Computed values

Crystal & Symmetry & Case & Method & Remark & Result \\
\hline
zinc-blende GaSb & F-43m & (001) in-plane biaxial strain of +1.2% & LAK & - & strain energy per atom 2.495 meV atom⁻¹; avg. in-plane stress (+ = tension) 0.930 GPa \\
zinc-blende ZnSe & F-43m & -1.6% uniaxial strain along [001] & RPBE+D3 & - & strain energy per atom 0.752 meV atom⁻¹; σ$_{uniaxial}$ (tensile > 0) -0.630 GPa \\
zinc-blende AlAs & F-43m & +2.25% uniaxial strain along [111], other dimensions held & PET-MAD-S 1.6 (machine-learned potential) & - & strain energy per atom 4.909 meV atom⁻¹; σ$_{uniaxial}$ (tensile > 0) 2.996 GPa \\
body-centered cubic Nb & - & ε_[110] = -3%, uniaxial & EAM (force field) & - & strain energy per atom 5.793 meV atom⁻¹; σ$_{uniaxial}$ (tensile > 0) -3.625 GPa \\
CuAl2-type AgIn$_2$ & - & (001) in-plane biaxial strain of -0.5% & PET-MAD-S 1.6 (machine-learned potential) & - & strain energy per atom 0.270 meV atom⁻¹; avg. in-plane stress (+ = tension) -0.376 GPa \\
NiAs-type SnCu & P63/mmc & +2.4% biaxial strain in the (0001) plane & SevenNet-l3i5 (machine-learned potential) & - & strain energy per atom 7.603 meV atom⁻¹; avg. in-plane stress (+ = tension) 2.584 GPa \\
Ba$_2$N & R-3m & (0001) in-plane biaxial strain of +1% & SevenNet-l3i5 (machine-learned potential) & - & strain energy per atom 1.316 meV atom⁻¹; avg. in-plane stress (+ = tension) 0.578 GPa \\
GeSi$_3$ & P-4m2 & (001) in-plane biaxial strain of -0.8% & MACE-MPA-0 (machine-learned potential) & - & strain energy per atom 1.010 meV atom⁻¹; avg. in-plane stress (+ = tension) -0.966 GPa \\
rock-salt SrSe & Fm-3m & -3.6% biaxial strain in the (001) plane, other dimensions held & optB88-vdW & - & strain energy per atom 34.69 meV atom⁻¹; avg. in-plane stress (+ = tension) -5.511 GPa \\
rock-salt ScS & Fm-3m & +1% biaxial strain in the (111) plane & PET-MAD-S 1.6 (machine-learned potential) & - & strain energy per atom 1.841 meV atom⁻¹; avg. in-plane stress (+ = tension) 1.607 GPa \\
Zn2SSe & P-4m2 & +1.5% biaxial strain in the (001) plane & Stillinger-Weber (force field) & - & strain energy per atom 2.989 meV atom⁻¹; avg. in-plane stress (+ = tension) 1.480 GPa \\
t-ZrO$_2$ & - & +3% axial strain along [110] at fixed cross-section & rigid-ion Morse (force field) & doubtful & strain energy per atom 19.76 meV atom⁻¹; σ$_{uniaxial}$ (tensile > 0) 18.72 GPa \\
lonsdaleite Si & - & strained +2.25% in shear between [1-100] and [11-20] & GFN1-xTB (tight binding) & - & strain energy per atom 1.697 meV atom⁻¹; σ$_{shear}$ 1.099 GPa \\
delta′-NbN & P63/mmc & +2% biaxial strain in the (0001) plane & PET-MAD-S 1.6 (machine-learned potential) & - & strain energy per atom 16.48 meV atom⁻¹; avg. in-plane stress (+ = tension) 11.98 GPa \\
LiGa & Fd-3m & -3% biaxial strain in the (001) plane, other dimensions held & PBE & - & strain energy per atom 8.457 meV atom⁻¹; avg. in-plane stress (+ = tension) -3.292 GPa \\
BN & P-6m2 & (0001) in-plane biaxial strain of -3% & LDA & - & strain energy per atom 60.50 meV atom⁻¹; avg. in-plane stress (+ = tension) -41.39 GPa \\
zinc-blende GaAs & - & -4.5% (001) biaxial strain, out-of-plane dimension fixed & GFN1-xTB (tight binding) & - & strain energy per atom 42.28 meV atom⁻¹; avg. in-plane stress (+ = tension) -7.130 GPa \\
SnSi$_3$ & P-4m2 & ε_[100] = -1.6%, uniaxial & TPSS & - & strain energy per atom 2.420 meV atom⁻¹; σ$_{uniaxial}$ (tensile > 0) -2.061 GPa \\
6H-SiC & P6$_3$mc & ε_[0001] = -0.8%, uniaxial & PET-OMAD-S (machine-learned potential) & - & strain energy per atom 1.046 meV atom⁻¹; σ$_{uniaxial}$ (tensile > 0) -4.112 GPa \\
cooperite (PtS) & - & (001) in-plane biaxial strain of -1.5% & PBEsol & - & strain energy per atom 4.192 meV atom⁻¹; avg. in-plane stress (+ = tension) -2.399 GPa \\
GaAlP$_2$ & P3m1 & ε_[0001] = +1%, uniaxial & PET-OMat-S (machine-learned potential) & - & strain energy per atom 1.001 meV atom⁻¹; σ$_{uniaxial}$ (tensile > 0) 1.560 GPa \\
K$_2$PtBr$_4$ & P4/mmm & (001) in-plane biaxial strain of -2% & LAK & - & strain energy per atom 3.565 meV atom⁻¹; avg. in-plane stress (+ = tension) -0.839 GPa \\
InBN$_2$ & P-4m2 & (001) in-plane biaxial strain of -1% & PBEsol & - & strain energy per atom 2.432 meV atom⁻¹; avg. in-plane stress (+ = tension) -3.750 GPa \\
strontiofluorite (SrF$_2$) & - & -2.4% (001) biaxial strain, out-of-plane dimension fixed & LDA & - & strain energy per atom 11.35 meV atom⁻¹; avg. in-plane stress (+ = tension) -5.251 GPa \\
cristobalite-type BPO$_4$ & I-4 & (100) in-plane biaxial strain of +1.5% & PET-OMAD-S+D3(BJ) (machine-learned potential) & - & strain energy per atom 2.858 meV atom⁻¹; avg. in-plane stress (+ = tension) 2.859 GPa \\
wurtzite AlN & P63mc & -1% biaxial strain in the (0001) plane & PET-MAD-S 1.6+D3(BJ) (machine-learned potential) & - & strain energy per atom 2.989 meV atom⁻¹; avg. in-plane stress (+ = tension) -4.749 GPa \\
LiZnP & F-43m & -1% uniaxial strain along [001] & PBEsol & - & strain energy per atom 0.635 meV atom⁻¹; σ$_{uniaxial}$ (tensile > 0) -1.194 GPa \\
perovskite KTaO$_3$ & - & (001) in-plane biaxial strain of +2.4% & r²SCAN & - & strain energy per atom 21.10 meV atom⁻¹; avg. in-plane stress (+ = tension) 10.77 GPa \\
AlB2-type YB$_2$ & P6/mmm & ε_[11-20] = +1%, uniaxial & MACE-MPA-0 (machine-learned potential) & - & strain energy per atom 1.262 meV atom⁻¹; σ$_{uniaxial}$ (tensile > 0) 3.357 GPa \\
rutile GeO$_2$ & P4$_2$/mnm & +3% (001) biaxial strain, out-of-plane dimension fixed & MACE-MPA-0 (machine-learned potential) & - & strain energy per atom 19.40 meV atom⁻¹; avg. in-plane stress (+ = tension) 9.563 GPa \\
Ge3Si & P-4m2 & -3% biaxial strain in the (001) plane & MACE-MPA-0 (machine-learned potential) & - & strain energy per atom 15.30 meV atom⁻¹; avg. in-plane stress (+ = tension) -3.651 GPa \\
Pt2Si & I4/mmm & +1.12% shear strain between [100] and [001] & SevenNet-l3i5 (machine-learned potential) & doubtful: this method may have relaxed the cell to another structure than the given one & strain energy per atom 0.177 meV atom⁻¹; σ$_{shear}$ 0.332 GPa \\